Simulation summary

When the (110) surface of non-polar orthorhombic (Pbcn) HfO2 (with water at a chemical potential of -1.0 eV from a free molecule's energy at 0 K, lowest termination found) is calculated with r2SCAN+rVV10 (remark: this method missed its lab check), the surface energy is 0.89 J/m².